Relaxed structures from a DFT study of these cases:
- a 2-atom Bi cluster on Mo(110), with half a layer of O in threefold hollows (2×1)
- a single Bi adatom on Mo(110), with half a layer of O in threefold hollows (2×1)
- a 3-atom Bi cluster on Mo(110), with half a layer of O in threefold hollows (2×1)
- a 4-atom Bi cluster on Mo(110), with half a layer of O in threefold hollows (2×1)
- a 5-atom Bi cluster on Mo(110), with half a layer of O in threefold hollows (2×1)
- a 6-atom Bi cluster on Mo(110), with half a layer of O in threefold hollows (2×1)

They can include metastable forms and reference structures, such as a clean host or a free molecule. Learned potentials proposed many of the starting structures, and made any amorphous part.

A slab (Bi6Mo64O8), relaxed in RPBE with the first 32 atoms held:
78
Lattice="10.8912 0 0 -3.6304 10.2683 0 0 0 26.3" pbc="T T F"
Mo 0.908 1.284 2
Mo 3.63 1.284 2
Mo 6.353 1.284 2
Mo 9.076 1.284 2
Mo 0 3.851 2
Mo 2.723 3.851 2
Mo 5.446 3.851 2
Mo 8.168 3.851 2
Mo -0.908 6.418 2
Mo 1.815 6.418 2
Mo 4.538 6.418 2
Mo 7.261 6.418 2
Mo -1.815 8.985 2
Mo 0.908 8.985 2
Mo 3.63 8.985 2
Mo 6.353 8.985 2
Mo 0 0 4.223
Mo 2.723 0 4.223
Mo 5.446 0 4.223
Mo 8.168 0 4.223
Mo -0.908 2.567 4.223
Mo 1.815 2.567 4.223
Mo 4.538 2.567 4.223
Mo 7.261 2.567 4.223
Mo -1.815 5.134 4.223
Mo 0.908 5.134 4.223
Mo 3.63 5.134 4.223
Mo 6.353 5.134 4.223
Mo -2.723 7.701 4.223
Mo 0 7.701 4.223
Mo 2.723 7.701 4.223
Mo 5.446 7.701 4.223
Mo 8.15 3.855 6.439
Mo 0.899 1.283 6.501
Mo 3.619 1.305 6.503
Mo 6.343 1.301 6.51
Mo 9.072 1.291 6.461
Mo 0.001 3.845 6.483
Mo 2.712 3.867 6.501
Mo 5.437 3.862 6.534
Mo -0.918 6.423 6.518
Mo 1.807 6.428 6.476
Mo 4.526 6.426 6.538
Mo 7.241 6.441 6.458
Mo -1.826 8.989 6.519
Mo 0.893 8.99 6.478
Mo 3.629 9.004 6.486
Mo 6.344 8.995 6.468
Mo 7.268 2.547 8.725
Mo 9.876 2.665 8.71
Mo 6.37 5.109 8.74
Mo 8.95 5.205 8.653
Mo 2.636 7.807 8.718
Mo 4.487 10.216 8.712
Mo 5.329 0.059 8.756
Mo 10.777 0.081 8.767
Mo 1.797 2.541 8.793
Mo 4.407 2.65 8.838
Mo 0.846 5.078 8.773
Mo 3.536 5.23 8.817
Mo 0.026 7.66 8.789
Mo 5.419 7.664 8.757
Mo 8.066 7.826 8.753
Mo -0.876 10.226 8.788
O 1.398 0.873 9.943
O 6.803 0.938 9.94
O 5.984 3.507 9.947
O -0.676 5.981 9.932
O 0.382 3.483 9.978
O 5.056 6.027 9.975
O -1.331 8.542 9.966
O 4.093 8.629 9.978
Bi 2.002 6.438 11.116
Bi 9.472 1.153 11.387
Bi 3.109 3.19 11.506
Bi 6.936 8.631 11.491
Bi 4.356 0.401 11.585
Bi 1.494 0.643 12.835

A slab (Bi6Mo64O8), relaxed in PBEsol with the first 32 atoms held:
78
Lattice="10.8912 0 0 -3.6304 10.2683 0 0 0 26.3" pbc="T T F"
Mo 0.908 1.284 2
Mo 3.63 1.284 2
Mo 6.353 1.284 2
Mo 9.076 1.284 2
Mo 0 3.851 2
Mo 2.723 3.851 2
Mo 5.446 3.851 2
Mo 8.168 3.851 2
Mo -0.908 6.418 2
Mo 1.815 6.418 2
Mo 4.538 6.418 2
Mo 7.261 6.418 2
Mo -1.815 8.985 2
Mo 0.908 8.985 2
Mo 3.63 8.985 2
Mo 6.353 8.985 2
Mo 0 0 4.223
Mo 2.723 0 4.223
Mo 5.446 0 4.223
Mo 8.168 0 4.223
Mo -0.908 2.567 4.223
Mo 1.815 2.567 4.223
Mo 4.538 2.567 4.223
Mo 7.261 2.567 4.223
Mo -1.815 5.134 4.223
Mo 0.908 5.134 4.223
Mo 3.63 5.134 4.223
Mo 6.353 5.134 4.223
Mo -2.723 7.701 4.223
Mo 0 7.701 4.223
Mo 2.723 7.701 4.223
Mo 5.446 7.701 4.223
Mo 0.894 1.285 6.434
Mo 3.617 1.308 6.435
Mo 6.346 1.305 6.441
Mo 9.073 1.293 6.403
Mo -0.003 3.849 6.413
Mo 2.712 3.871 6.434
Mo 8.152 3.86 6.386
Mo 1.806 6.429 6.412
Mo 7.24 6.443 6.403
Mo 0.89 8.99 6.408
Mo 3.627 9.006 6.414
Mo 6.341 8.994 6.407
Mo 5.438 3.867 6.464
Mo -0.921 6.425 6.452
Mo 4.523 6.429 6.467
Mo -1.826 8.992 6.45
Mo 5.34 0.069 8.614
Mo 10.79 0.084 8.638
Mo 7.269 2.557 8.604
Mo 9.889 2.677 8.596
Mo 0.841 5.082 8.641
Mo 6.366 5.114 8.622
Mo 8.956 5.21 8.55
Mo 5.415 7.667 8.646
Mo 2.649 7.827 8.588
Mo 8.084 7.825 8.627
Mo 4.489 10.218 8.601
Mo 1.79 2.548 8.667
Mo 4.423 2.657 8.701
Mo 3.546 5.241 8.689
Mo 0.03 7.669 8.665
Mo -0.881 10.232 8.669
O 1.405 0.881 9.829
O 6.79 0.939 9.768
O 0.388 3.493 9.825
O 5.982 3.502 9.787
O -0.645 6.002 9.771
O 5.054 6.027 9.822
O -1.319 8.554 9.809
O 4.074 8.626 9.826
Bi 1.995 6.439 10.915
Bi 9.376 1.139 11.101
Bi 3.11 3.292 11.234
Bi 6.904 8.638 11.194
Bi 4.367 0.521 11.301
Bi 1.454 0.718 12.313

A slab (Bi6Mo64O8), relaxed in RPBE with the first 32 atoms held:
78
Lattice="10.8912 0 0 -3.6304 10.2683 0 0 0 26.3" pbc="T T F"
Mo 0.908 1.284 2
Mo 3.63 1.284 2
Mo 6.353 1.284 2
Mo 9.076 1.284 2
Mo 0 3.851 2
Mo 2.723 3.851 2
Mo 5.446 3.851 2
Mo 8.168 3.851 2
Mo -0.908 6.418 2
Mo 1.815 6.418 2
Mo 4.538 6.418 2
Mo 7.261 6.418 2
Mo -1.815 8.985 2
Mo 0.908 8.985 2
Mo 3.63 8.985 2
Mo 6.353 8.985 2
Mo 0 0 4.223
Mo 2.723 0 4.223
Mo 5.446 0 4.223
Mo 8.168 0 4.223
Mo -0.908 2.567 4.223
Mo 1.815 2.567 4.223
Mo 4.538 2.567 4.223
Mo 7.261 2.567 4.223
Mo -1.815 5.134 4.223
Mo 0.908 5.134 4.223
Mo 3.63 5.134 4.223
Mo 6.353 5.134 4.223
Mo -2.723 7.701 4.223
Mo 0 7.701 4.223
Mo 2.723 7.701 4.223
Mo 5.446 7.701 4.223
Mo 3.613 1.306 6.449
Mo 0.896 1.298 6.544
Mo 6.356 1.285 6.511
Mo 9.063 1.299 6.49
Mo -0.011 3.874 6.486
Mo 2.702 3.866 6.455
Mo 5.432 3.852 6.515
Mo 8.151 3.855 6.471
Mo -0.923 6.423 6.487
Mo 1.812 6.442 6.477
Mo 4.532 6.427 6.522
Mo 7.255 6.424 6.486
Mo -1.826 8.992 6.52
Mo 0.894 8.986 6.459
Mo 3.622 8.983 6.513
Mo 6.339 9.002 6.507
Mo 5.31 0.076 8.687
Mo 4.433 2.673 8.684
Mo 9.898 2.692 8.726
Mo 0.872 5.088 8.745
Mo 3.541 5.212 8.742
Mo -0.024 7.681 8.731
Mo -0.903 10.267 8.722
Mo 10.789 0.1 8.835
Mo 7.269 2.533 8.804
Mo 1.822 2.557 8.755
Mo 6.36 5.1 8.769
Mo 8.964 5.219 8.755
Mo 5.433 7.691 8.773
Mo 2.595 7.759 8.782
Mo 8.031 7.795 8.808
Mo 4.478 10.217 8.776
O 6.627 0.884 9.949
O 5.831 3.436 9.946
O -0.486 6.049 9.928
O 5.017 6.02 9.935
O -1.362 8.668 9.901
O 1.448 0.944 9.961
O 0.472 3.459 9.988
O 4.089 8.598 9.991
Bi 9.285 1.288 11.128
Bi 2.307 5.762 11.306
Bi 1.297 8.628 11.51
Bi 7.839 5.431 11.623
Bi 6.884 8.355 11.648
Bi -1.282 7.569 12.972

A slab (Bi6Mo64O8), relaxed in PBEsol with the first 32 atoms held:
78
Lattice="10.8912 0 0 -3.6304 10.2683 0 0 0 26.3" pbc="T T F"
Mo 0.908 1.284 2
Mo 3.63 1.284 2
Mo 6.353 1.284 2
Mo 9.076 1.284 2
Mo 0 3.851 2
Mo 2.723 3.851 2
Mo 5.446 3.851 2
Mo 8.168 3.851 2
Mo -0.908 6.418 2
Mo 1.815 6.418 2
Mo 4.538 6.418 2
Mo 7.261 6.418 2
Mo -1.815 8.985 2
Mo 0.908 8.985 2
Mo 3.63 8.985 2
Mo 6.353 8.985 2
Mo 0 0 4.223
Mo 2.723 0 4.223
Mo 5.446 0 4.223
Mo 8.168 0 4.223
Mo -0.908 2.567 4.223
Mo 1.815 2.567 4.223
Mo 4.538 2.567 4.223
Mo 7.261 2.567 4.223
Mo -1.815 5.134 4.223
Mo 0.908 5.134 4.223
Mo 3.63 5.134 4.223
Mo 6.353 5.134 4.223
Mo -2.723 7.701 4.223
Mo 0 7.701 4.223
Mo 2.723 7.701 4.223
Mo 5.446 7.701 4.223
Mo 3.616 1.309 6.394
Mo 6.355 1.292 6.444
Mo 9.063 1.301 6.429
Mo -0.011 3.873 6.417
Mo 2.703 3.865 6.399
Mo 5.43 3.851 6.448
Mo 8.152 3.856 6.405
Mo -0.925 6.424 6.421
Mo 1.812 6.438 6.415
Mo 7.253 6.423 6.417
Mo 0.892 8.988 6.401
Mo 3.616 8.988 6.437
Mo 6.336 9.004 6.441
Mo 0.897 1.301 6.475
Mo 4.528 6.428 6.453
Mo -1.827 8.997 6.45
Mo 5.31 0.08 8.582
Mo 1.823 2.555 8.637
Mo 4.444 2.676 8.579
Mo 9.914 2.707 8.602
Mo 0.877 5.09 8.621
Mo 6.355 5.098 8.636
Mo 3.563 5.212 8.62
Mo 8.985 5.22 8.629
Mo -0.03 7.683 8.609
Mo 2.613 7.768 8.647
Mo 4.463 10.213 8.644
Mo -0.912 10.266 8.606
Mo 10.796 0.103 8.705
Mo 7.276 2.539 8.677
Mo 5.424 7.687 8.651
Mo 8.036 7.791 8.671
O -1.37 8.659 9.747
O 1.438 0.939 9.805
O 6.649 0.902 9.791
O 5.852 3.44 9.789
O 0.482 3.462 9.831
O -0.468 6.046 9.773
O 5.019 6.013 9.785
O 4.089 8.601 9.838
Bi 9.259 1.282 10.921
Bi 2.278 5.882 11.056
Bi 1.281 8.74 11.192
Bi 7.825 5.584 11.297
Bi 6.834 8.477 11.323
Bi -1.304 7.706 12.538
